## orthorhombic Y$_{2}$CoNiSi$_{4}$ (Amm2)
r²SCAN results
spectral reflectance R(λ) at 450 nm: 43 %
spectral reflectance R(λ) at 550 nm: 47 %
spectral reflectance R(λ) at 633 nm: 45 %
spectral reflectance R(λ) at 650 nm: 44 %

## hexagonal Cu$_{6}$AuSi (P$\bar{6}$m2)
r²SCAN results
spectral reflectance R(λ) at 450 nm: 58 %
spectral reflectance R(λ) at 550 nm: 68 %
spectral reflectance R(λ) at 633 nm: 75 %
spectral reflectance R(λ) at 650 nm: 76 %

## BaCaGa2Si2 (P63/mmc)
r²SCAN results
spectral reflectance R(λ) at 450 nm: 43 %
spectral reflectance R(λ) at 550 nm: 40 %
spectral reflectance R(λ) at 633 nm: 37 %
spectral reflectance R(λ) at 650 nm: 36 %

## tetragonal CaGa$_{3}$Al$_{4}$ (P4/mmm)
r²SCAN results
spectral reflectance R(λ) at 450 nm: 71 %
spectral reflectance R(λ) at 550 nm: 60 %
spectral reflectance R(λ) at 633 nm: 65 %
spectral reflectance R(λ) at 650 nm: 66 %

## hexagonal YNi$_{2}$Al$_{3}$ (P6/mmm)
r²SCAN results
spectral reflectance R(λ) at 450 nm: 48 %
spectral reflectance R(λ) at 550 nm: 44 %
spectral reflectance R(λ) at 633 nm: 45 %
spectral reflectance R(λ) at 650 nm: 45 %

## tetragonal NiAuAl$_{2}$ (P4/mmm)
r²SCAN results
spectral reflectance R(λ) at 450 nm: 65 %
spectral reflectance R(λ) at 550 nm: 62 %
spectral reflectance R(λ) at 633 nm: 63 %
spectral reflectance R(λ) at 650 nm: 63 %

## orthorhombic YAg$_{6}$Al$_{6}$ (Immm)
r²SCAN results
spectral reflectance R(λ) at 450 nm: 62 %
spectral reflectance R(λ) at 550 nm: 65 %
spectral reflectance R(λ) at 633 nm: 65 %
spectral reflectance R(λ) at 650 nm: 64 %

## rhombohedral Pt$_{5}$Cu$_{3}$ (R$\bar{3}$m)
r²SCAN results
spectral reflectance R(λ) at 450 nm: 63 %
spectral reflectance R(λ) at 550 nm: 69 %
spectral reflectance R(λ) at 633 nm: 73 %
spectral reflectance R(λ) at 650 nm: 74 %

## orthorhombic Sr$_{2}$RhSi$_{3}$ (Fmmm)
r²SCAN results
spectral reflectance R(λ) at 450 nm: 37 %
spectral reflectance R(λ) at 550 nm: 38 %
spectral reflectance R(λ) at 633 nm: 49 %
spectral reflectance R(λ) at 650 nm: 50 %

## rhombohedral Sr$_{2}$Mg$_{17}$ (R$\bar{3}$m)
r²SCAN results
spectral reflectance R(λ) at 450 nm: 83 %
spectral reflectance R(λ) at 550 nm: 83 %
spectral reflectance R(λ) at 633 nm: 82 %
spectral reflectance R(λ) at 650 nm: 81 %

## rhombohedral LaYS$_{2}$ (R$\bar{3}$m)
r²SCAN results
spectral reflectance R(λ) at 450 nm: 30 %
spectral reflectance R(λ) at 550 nm: 45 %
spectral reflectance R(λ) at 633 nm: 69 %
spectral reflectance R(λ) at 650 nm: 73 %

## tetragonal Ba$_{2}$Pt$_{4}$CuGe$_{3}$ (P$\bar{4}$m2)
r²SCAN results
spectral reflectance R(λ) at 450 nm: 40 %
spectral reflectance R(λ) at 550 nm: 48 %
spectral reflectance R(λ) at 633 nm: 49 %
spectral reflectance R(λ) at 650 nm: 51 %

## tetragonal Au$_{5}$ZnSn (P4/mmm)
r²SCAN results
spectral reflectance R(λ) at 450 nm: 68 %
spectral reflectance R(λ) at 550 nm: 78 %
spectral reflectance R(λ) at 633 nm: 80 %
spectral reflectance R(λ) at 650 nm: 80 %

## PtZnAl (Cmcm)
r²SCAN results
spectral reflectance R(λ) at 450 nm: 46 %
spectral reflectance R(λ) at 550 nm: 42 %
spectral reflectance R(λ) at 633 nm: 56 %
spectral reflectance R(λ) at 650 nm: 61 %

## trigonal Rh$_{4}$IrPt$_{7}$ (P$\bar{3}$m1)
r²SCAN results
spectral reflectance R(λ) at 450 nm: 76 %
spectral reflectance R(λ) at 550 nm: 80 %
spectral reflectance R(λ) at 633 nm: 80 %
spectral reflectance R(λ) at 650 nm: 81 %

## Sc3Pt2Au (P4/mmm)
r²SCAN results
spectral reflectance R(λ) at 450 nm: 16 %
spectral reflectance R(λ) at 550 nm: 46 %
spectral reflectance R(λ) at 633 nm: 61 %
spectral reflectance R(λ) at 650 nm: 63 %

## orthorhombic Sr$_{4}$Pd$_{3}$Ga (Pmm2)
r²SCAN results
spectral reflectance R(λ) at 450 nm: 42 %
spectral reflectance R(λ) at 550 nm: 52 %
spectral reflectance R(λ) at 633 nm: 54 %
spectral reflectance R(λ) at 650 nm: 54 %

## tetragonal Ta$_{3}$Ga$_{2}$ (P4/mbm)
r²SCAN results
spectral reflectance R(λ) at 450 nm: 46 %
spectral reflectance R(λ) at 550 nm: 47 %
spectral reflectance R(λ) at 633 nm: 50 %
spectral reflectance R(λ) at 650 nm: 50 %

## tetragonal Sc$_{5}$CBi$_{2}$Sb (P4/mmm)
r²SCAN results
spectral reflectance R(λ) at 450 nm: 41 %
spectral reflectance R(λ) at 550 nm: 40 %
spectral reflectance R(λ) at 633 nm: 40 %
spectral reflectance R(λ) at 650 nm: 40 %

## tetragonal MgTiPd (P4/nmm)
r²SCAN results
spectral reflectance R(λ) at 450 nm: 63 %
spectral reflectance R(λ) at 550 nm: 65 %
spectral reflectance R(λ) at 633 nm: 60 %
spectral reflectance R(λ) at 650 nm: 61 %

## Re3As7 (Im-3m)
r²SCAN results
spectral reflectance R(λ) at 450 nm: 55 %
spectral reflectance R(λ) at 550 nm: 51 %
spectral reflectance R(λ) at 633 nm: 51 %
spectral reflectance R(λ) at 650 nm: 51 %

## hexagonal ZrAu$_{5}$ (P$\bar{6}$2m)
r²SCAN results
spectral reflectance R(λ) at 450 nm: 43 %
spectral reflectance R(λ) at 550 nm: 46 %
spectral reflectance R(λ) at 633 nm: 47 %
spectral reflectance R(λ) at 650 nm: 46 %

## orthorhombic SrPdZn$_{4}$ (Pmma)
r²SCAN results
spectral reflectance R(λ) at 450 nm: 58 %
spectral reflectance R(λ) at 550 nm: 66 %
spectral reflectance R(λ) at 633 nm: 73 %
spectral reflectance R(λ) at 650 nm: 74 %

## orthorhombic ScMgGa$_{4}$ (Immm)
r²SCAN results
spectral reflectance R(λ) at 450 nm: 64 %
spectral reflectance R(λ) at 550 nm: 64 %
spectral reflectance R(λ) at 633 nm: 64 %
spectral reflectance R(λ) at 650 nm: 64 %

## ZrAgZn (C2/m)
r²SCAN results
spectral reflectance R(λ) at 450 nm: 53 %
spectral reflectance R(λ) at 550 nm: 55 %
spectral reflectance R(λ) at 633 nm: 57 %
spectral reflectance R(λ) at 650 nm: 58 %

## tetragonal YCu$_{2}$GaGe (P4/nmm)
r²SCAN results
spectral reflectance R(λ) at 450 nm: 45 %
spectral reflectance R(λ) at 550 nm: 48 %
spectral reflectance R(λ) at 633 nm: 46 %
spectral reflectance R(λ) at 650 nm: 46 %

## monoclinic Pt$_{2}$AuAl$_{4}$ (C2/m)
r²SCAN results
spectral reflectance R(λ) at 450 nm: 55 %
spectral reflectance R(λ) at 550 nm: 53 %
spectral reflectance R(λ) at 633 nm: 58 %
spectral reflectance R(λ) at 650 nm: 60 %

## monoclinic YMg$_{11}$In (C2/m)
r²SCAN results
spectral reflectance R(λ) at 450 nm: 80 %
spectral reflectance R(λ) at 550 nm: 78 %
spectral reflectance R(λ) at 633 nm: 78 %
spectral reflectance R(λ) at 650 nm: 78 %

## hexagonal CaInSn (P6$_{3}$/mmc)
r²SCAN results
spectral reflectance R(λ) at 450 nm: 57 %
spectral reflectance R(λ) at 550 nm: 59 %
spectral reflectance R(λ) at 633 nm: 58 %
spectral reflectance R(λ) at 650 nm: 58 %

## orthorhombic HfMoSi (Pnma)
r²SCAN results
spectral reflectance R(λ) at 450 nm: 50 %
spectral reflectance R(λ) at 550 nm: 54 %
spectral reflectance R(λ) at 633 nm: 51 %
spectral reflectance R(λ) at 650 nm: 52 %

## orthorhombic Ca$_{3}$InAl (Cmcm)
r²SCAN results
spectral reflectance R(λ) at 450 nm: 51 %
spectral reflectance R(λ) at 550 nm: 58 %
spectral reflectance R(λ) at 633 nm: 65 %
spectral reflectance R(λ) at 650 nm: 65 %

## Ba2ScPt4Ga3 (P-4m2)
r²SCAN results
spectral reflectance R(λ) at 450 nm: 44 %
spectral reflectance R(λ) at 550 nm: 46 %
spectral reflectance R(λ) at 633 nm: 53 %
spectral reflectance R(λ) at 650 nm: 54 %